We ran PET-OMAD-S (machine-learned potential) on alpha-tin(II) sulfide (remark: doubtful: it relaxed to a cell whose proportions differ from the given one's by over 8%) and found that its lowest optical phonon at the zone centre (negative if imaginary) is 35.55 cm⁻¹. When tetragonal RhGa2 intermetallic [I4/mcm, #140] is calculated with DFT (PBEsol), the lowest optical phonon at the zone centre (negative if imaginary) is 67.86 cm⁻¹. We ran HISS on orthorhombic francium cesium platinum hydride Fr3CsPt2H4 [Amm2, #38] (-1.5% (100) biaxial strain) and found that its lowest optical phonon at the zone centre (negative if imaginary) is 21.47 cm⁻¹. When tetragonal Ti2CuPd5 intermetallic [I4/mmm, #139] (-1.2% (001) biaxial strain) is calculated with DFT (PBEsol), the lowest optical phonon at the zone centre (negative if imaginary) is 85.89 cm⁻¹. We ran PET-OMat-S (machine-learned potential) on cubic TiWNiAl intermetallic [F-43m, #216] and found that its lowest optical phonon at the zone centre (negative if imaginary) is 159.9 cm⁻¹. When tetragonal rubidium copper chloride RbCuCl2 [P4/nmm, #129] is calculated with hybrid DFT (HSE06), the lowest optical phonon at the zone centre (negative if imaginary) is 17.00 cm⁻¹. We ran PET-OMat-S (machine-learned potential) on half-Heusler RuZrTe and found that its lowest optical phonon at the zone centre (negative if imaginary) is 173.6 cm⁻¹. We ran PET-OMat-S (machine-learned potential) on Mn3Ga2Al [Cmmm] and found that its lowest optical phonon at the zone centre (negative if imaginary) is 148.0 cm⁻¹. When tetragonal ordered Mg0.4Cd0.6Se [I-4m2, #119] (+0.5% (001) biaxial strain) is calculated with DFT (PBEsol), the lowest optical phonon at the zone centre (negative if imaginary) is 35.06 cm⁻¹. We ran PET-OMat-S (machine-learned potential) on L12 InPt3 (ε = +3.6% along [001], all other strain components zero) and found that its lowest optical phonon at the zone centre (negative if imaginary) is 79.99 cm⁻¹. We ran PET-MAD-S 1.6 (machine-learned potential) on tetragonal ordered Ta0.5Nb0.5Pd [P4mm, #99] (fixed TaVPd2 cell) and found that its lowest optical phonon at the zone centre (negative if imaginary) is 144.7 cm⁻¹. When infinite-layer NiLaO2 is calculated with LDA+U (remark: doubtful), the lowest optical phonon at the zone centre (negative if imaginary) is -37.89 cm⁻¹. We ran SOGGA on CuIn2BiSe2 [I-4m2] and found that its lowest optical phonon at the zone centre (negative if imaginary) is 17.01 cm⁻¹. When cubic Sr3SbBr3 [Pm-3m, #221] is calculated with SG4, the lowest optical phonon at the zone centre (negative if imaginary) is 35.89 cm⁻¹, the mean electronic relative permittivity is 4.995, the long-wavelength refractive index (mean over directions) is 2.235 and the birefringence (extraordinary less ordinary index) is 0.000. We ran DFT (PBEsol) on tetragonal niobium titanium germanide NbTiGe [I4/mmm, #139] and found that its lowest optical phonon at the zone centre (negative if imaginary) is 108.2 cm⁻¹. When ZrMo2O8 [C2/c] is calculated with DFT (PBEsol), the lowest optical phonon at the zone centre (negative if imaginary) is 63.80 cm⁻¹, the mean electronic relative permittivity is 4.961 and the long-wavelength refractive index (mean over directions) is 2.227.